Computed values

lithium zinc phosphide (F-43m, no. 216), temperature: 300 by DFT (r2SCAN) -> lattice thermal conductivity along [001] at room temperature obtained by solving the BTE with r2SCAN force constants 9.09 W m⁻¹ K⁻¹, lattice thermal conductivity enhancement on isotopic purification at room temperature (r2SCAN) 2.3 %